Computed values

HSE06 gives interstitial H in loosely packed, low-density amorphous InGaZnO4 (4.75 g/cm³) (Fermi level at the conduction band minimum, against ½H2) (remark: a learned potential made the glass; the activation energy is too high, to judge by measurements) a standard deviation among samples of the sum E_f(most stable site) + long-range Em, charge +1 of 0.16 eV.
r2SCAN predicts that H interstitial in 2:2:1 (In:Ga:Zn) amorphous In-Ga-Zn oxide (Fermi level at the conduction band minimum, against ½H2) (remark: a learned potential made the glass; the activation energy is too high, to judge by measurements) has a standard deviation among samples of the sum E_f(most stable site) + long-range Em, charge +1 of 0.11 eV.